Q: What does r2SCAN+D3(BJ)-ATM give for the Cd5MgTe6 (010) surface [Cm, No. 8] (thickness t = 20.6 Å)?
A: The surface energy per unit area is 0.4 J m⁻².